An ordered alloy with Sc substituting for 1 of 4 Ga atoms in gallium mononitride (space group P6$_{3}$mc) (wurtzite structure, neutral Ga3ScN4 cell of symmetry P3m1, Sc fills whole (0001) planes, in shear on (10-10) along [-12-10], other stresses relaxed) was studied in r2SCAN meta-GGA (remark: a metastable form, as the cell has a lower one with no load), where its volume strain ε$_{V}$ under 21% applied shear strain equals -1.5 %, its volume strain ε$_{V}$ under 23.1% applied shear strain equals -2.0 %, its volume strain ε$_{V}$ under 24.5% applied shear strain equals -2.3 %, its volume strain ε$_{V}$ under 26.2% applied shear strain equals -2.7 % and its volume strain ε$_{V}$ under 28% applied shear strain equals -3.2 %.
Within LDA + Kubo-Greenwood on PBEsol geometries, Cl randomly substituted for Si in nickel monosilicide (space group Pnma) (6.2 per 100 lattice sites, or 12% of the Si sites, atoms at rest, averaged over directions) is found to have a ρ$_{0}$ of 134 micro-ohm cm and a specific residual resistivity of the defects ρ$_{0}$/c of 21 μΩ cm per % of sites.